Simulation summary

Crystal  Case  Method  Remark  Result
α-quartz SiO2(0001) with 9.7 F per nm²  etch step (*O)2SiF2 + ClF3(g) → (*O)SiF3 + *OClF2 (ClF3 breaking the Si-O back bond), periodic surface cell, 1.44 nm² in area  HSE06-D3(BJ)//r2SCAN+rVV10  not checked against measurements; other bonds change too  ΔE from the separated reactants to the product 0.72 eV
silicon (100)-(2×1) with a single fluorine on each dimer atom  etch step (*Si)SiF3 → *SiF + SiF2(g) (SiF2 leaving; once the site has reacted with 2 F2; Ge in place of one of the site's Si neighbours), periodic surface cell, 1.18 nm² in area  HSE06-D3(BJ)//r2SCAN+rVV10  r2SCAN+rVV10 missed its lab check on desorption  reaction energy with the separated products as the final state 2.59 eV; ΔE_des of the gaseous product 0.43 eV
surface reaction SiF3_ads → SiF2_ads + F_ads on single-crystal Mo(110)  -  optB88-vdW//rev-vdW-DF2  not checked against measurements  reaction energy relative to isolated adsorbed species, without coadsorbate interactions 0.28 eV
AlN(0001) surface terminated by NH2 on three quarters of the top Al and by NH3 on the remaining quarter  reaction Ru(PhEt)(Et-chd) → Ru(PhEt)* + Et-chd (Ru(PhEt)(Et-chd) = (1-ethyl-1,4-cyclohexadiene)(ethylbenzene)ruthenium), 1.00 nm² of surface per supercell  optB88-vdW//r2SCAN+rVV10  not checked against measurements; the polar slab has an unscreened field; the product isn't quite the equation's  reaction energy from the separated reactants to the separated products 1.52 eV
clean Ru(0001) surface  reaction Ta(NMe2)5 → Ta(NMe2)4* + NMe2* (Ta(NMe2)5 = pentakis(dimethylamido)tantalum), 1.01 nm² of surface per supercell  r2SCAN+rVV10  not checked against measurements  reaction energy from the separated reactants to the adsorbed products -3.36 eV
reaction Ni(EtCp)2* → Ni(cyclo[C(CHCH3)CHCHCHCH])(EtCp)* + H* on Ni/Si-terminated NiSi(111)  -  RPBE//rev-vdW-DF2  this method puts whole depositions too far uphill  reaction energy relative to isolated adsorbed species, without coadsorbate interactions -0.31 eV
SiClN(C(CH3)(NCH3))(CH3)* → Me-amd* + SiCl* on Si-terminated IrSi(011) (b < a < c)  Me-amd: N,N'-dimethylacetamidinate  rev-vdW-DF2  not checked against measurements  reaction energy relative to isolated adsorbed species, without coadsorbate interactions 0.49 eV
BPSG (Si28B6P4O75 model, Si:B:P = 14:3:2)  reaction Si-O + H2O → Si-OH + H-O of one molecule with one Si-O bond, site selected as typical, Si–O distance 1.64 Å, first shell of 4 O for the attacked Si and 2 Si for the leaving O, Si–O–Si = 128°  PBE0-D3(BJ) on r2SCAN+rVV10 geometries  the same calculation in r2SCAN+rVV10 missed its lab check on reaction energies; the glass is a bond-switching model  reaction energy relative to the gas-phase molecule and the pristine glass (negative = exothermic) 0.13 eV
GaN(10-10) surface with one OH on every surface Ga atom and one H on every surface N atom  etch step *Ga + *OH + HBr(g) → *Ga-Br + H2O(g) (HBr turning OH into H2O), simulation box with 0.99 nm² in-plane area  HSE06-D3(BJ)//r2SCAN+rVV10  not checked against measurements  reaction energy from separated reactants to separated products -0.86 eV; reaction energy ΔE_r (free reactants to adsorbed products, desorption excluded) -1.52 eV; desorption energy E_des of the volatile product 0.66 eV
the reaction NH* → H* + N* on Rh(111) precovered with 6.0 NH per nm²  1.01 nm² cell  rev-vdW-DF2  not checked against measurements; the layer rearranges into a higher form than its reference, and a lower one may exist  reaction energy relative to isolated adsorbed species, without coadsorbate interactions 0.09 eV
reaction Ir(cyclo[CH2CH2CHCHCH2CHCHCH])(EtCp)* → Ir(EtCp)* + cyclo[CH2CH2CHCHCH2CHCHCH]* on Al/Ir-terminated IrAl(110)  -  optB88-vdW//rev-vdW-DF2  this method puts whole depositions too far uphill  reaction energy relative to isolated adsorbed species, without coadsorbate interactions -0.37 eV
the reaction WCl5* + AlH3Cl* → WHCl5* + AlH2Cl* on W(110)  -  rev-vdW-DF2  this method puts whole depositions too far uphill; a pose with a barely broken bond is lower  reaction energy relative to isolated adsorbed species, without coadsorbate interactions 1.06 eV
Al(CH3)* + H* → Al* + CH4* on Al/Ni-terminated NiAl(110)  -  rev-vdW-DF2  this method puts whole depositions too far uphill  reaction energy relative to isolated adsorbed species, without coadsorbate interactions 0.68 eV
reaction Ir(EtCp)(CO)2* → Ir(CO)2* + (EtCp)* on Ir(111)  -  r2SCAN+rVV10//rev-vdW-DF2  this method puts whole depositions too far uphill  reaction energy relative to isolated adsorbed species, without coadsorbate interactions -0.24 eV
bond cleavage in adsorbed SiH3OC(CH3)(CHC(CH3)(O)) yielding the adsorbates SiH2OC(CH3)(CHC(CH3)(O)) and H on the Si-terminated (011) facet of the MnP-type phase of RhSi (cell edges b < a < c)  -  r2SCAN+rVV10//rev-vdW-DF2  not checked against measurements; a lower, chelated state may have been missed  reaction energy relative to isolated adsorbed species, without coadsorbate interactions -1.79 eV
(2×1) Si0.5Ge0.5(100) with one hydrogen atom chemisorbed on each atom of the surface dimers  etch step (*Ge)(*GeH)(*Si)SiH + F2(g) → (*GeH)(*Si)SiHF + *GeF (F2 breaking the Si-Ge back bond), Si site with initial bond lengths Si–H 1.49 Å, Si–Si 2.36 Å, Si–Ge 2.40 and 2.45 Å, cleavage of the 2.40 Å bond, 1.22 nm² surface cell  RPBE//r2SCAN+rVV10  not checked against measurements; one random arrangement of the alloy  reaction energy ΔE_r (product relative to isolated reactants) -5.44 eV